Calculated properties

When Cu1 Pd2 Sc1 [P4/mmm] is calculated with r2SCAN, the ΔEf is -0.73 eV per atom.